Simulation summary

According to MACE-MPA-0 (machine-learned potential), MoPtS3Se in Pm (remark: doubtful: it includes the strain energy of another functional's geometry) has a formation energy of -0.24 eV/atom.
At the MACE-MPA-0 (machine-learned potential) level, Pb2TiZrO6 in #123 shows a formation energy of -2.47 eV/atom.
According to GGA-PBE, SnHfSiO6 in #3 (remark: doubtful: it includes the strain energy of another functional's geometry) has a formation energy of -2.45 eV/atom.
At the SevenNet-0 (machine-learned potential) level, β-AlGaO3 shows a formation energy of -2.47 eV/atom.